Simulation summary

Calculations on C24H34N2O10 (space group P-1) with hybrid DFT (HSE06) yield a calculated smallest direct band-gap energy Eg,dir of 3.91 eV and a calculated E_gap with SO coupling of 3.91 eV.
With hybrid DFT (HSE06), we obtain for Li7OF5 (space group Cmcm) a calculated smallest direct band-gap energy Eg,dir of 6.29 eV and a calculated E_gap with SO coupling of 6.28 eV.
With hybrid DFT (HSE06), we obtain for ErPa4O10 (space group I4/m) (remark: 4f levels left out) a calculated smallest direct band-gap energy Eg,dir of 0.33 eV.
Calculations on Li2ScNpF8 (space group C2) with hybrid DFT (HSE06) yield a calculated smallest direct band-gap energy Eg,dir of 3.55 eV.
With r2SCAN+rVV10, we obtain for Cs2TlCuBr4 (space group Cmcm) a calculated smallest direct band-gap energy Eg,dir of 2.70 eV and a calculated E_gap with SO coupling of 2.45 eV.
With r2SCAN+rVV10, we obtain for C30H28Cl2N4O2Pt (space group P-1) a calculated smallest direct band-gap energy Eg,dir of 2.59 eV and a calculated E_gap with SO coupling of 2.37 eV.
Calculations on Ti3PS3 (space group I4132) with hybrid DFT (HSE06) yield a calculated smallest direct band-gap energy Eg,dir of 0.38 eV, a calculated E_gap with SO coupling of 0.13 eV and a calculated minimum vertical band gap in the presence of SOC of 0.36 eV.
Calculations on BaRhOF4 (space group Pbcm) with hybrid DFT (HSE06) yield a calculated smallest direct band-gap energy Eg,dir of 0.83 eV.
With hybrid DFT (HSE06), we obtain for Ba2Ca2Sb2Se (space group I4/mmm) a calculated smallest direct band-gap energy Eg,dir of 1.09 eV, a calculated E_gap with SO coupling of 0.88 eV and a calculated minimum vertical band gap in the presence of SOC of 0.88 eV.
Calculations on RbTlGeOSeS (space group C2/m) with hybrid DFT (HSE06) yield a calculated smallest direct band-gap energy Eg,dir of 2.87 eV, a calculated E_gap with SO coupling of 2.70 eV and a calculated minimum vertical band gap in the presence of SOC of 2.72 eV.
Calculations on TbErAg2S4 (space group Cmm2) with hybrid DFT (HSE06) (remark: 4f levels left out) yield a calculated smallest direct band-gap energy Eg,dir of 2.22 eV.
Calculations on C3H5N9O3 (space group P21) with hybrid DFT (HSE06) yield a calculated smallest direct band-gap energy Eg,dir of 4.77 eV and a calculated E_gap with SO coupling of 4.77 eV.